nickel subsulfide (Ni3S2) (space group R32), (0001) face, slab thickness = 4.7 Å / PBEsol / surface energy 1.5 J/m²
Au4Ag (space group C2/m), (110) surface, 3.4 Å film / EAM (force field) (remark: doubtful) / surface energy 1.3 J/m²
Ti3MoAl2 (10-10) surface (space group P-3m1), slab thickness = 7.7 Å / r2SCAN / surface energy 2.4 J/m²
Rb2TiF5 (010) surface (space group Immm), slab thickness = 15.8 Å / SCAN+rVV10 (remark: doubtful: it includes the strain energy of another functional's geometry) / surface energy 0.4 J/m²
beta-SbO2 (space group C2/c), (001) surface, 3.9 Å film / r2SCAN (remark: doubtful: it includes the strain energy of another functional's geometry) / surface energy 1.1 J/m²
TaRh2 (space group I41/amd), (101) surface, 7.6 Å film / r2SCAN+SOC / surface energy 2.9 J/m²
K2CdSnS4 (001) surface (space group I-42m), slab thickness = 13.4 Å / PBEsol / surface energy 0.8 J/m²
ScWO4 (space group Cmmm), (010) surface, 3.5 Å film / HSE06 (remark: doubtful: it includes the strain energy of another functional's geometry) / surface energy 0.9 J/m²
Cd2SSe (space group Pmmn), (100) surface, 5.8 Å film / HSE06 (remark: doubtful: it includes the strain energy of another functional's geometry) / surface energy 0.7 J/m²
LaAuZnAs2 (11-20) surface (space group P3m1), slab thickness = 8.6 Å / vdW-DF2 (remark: doubtful: it includes the strain energy of another functional's geometry) / surface energy 0.6 J/m²
Y3NiGa3Sn2 (10-10) surface (space group P-62m), slab thickness = 18.7 Å / SevenNet-0 (machine-learned potential) / surface energy 0.8 J/m²
Ti5Te (100) surface (space group Cmmm), slab thickness = 6.0 Å / LDA (remark: doubtful: it includes the strain energy of another functional's geometry) / surface energy 1.7 J/m²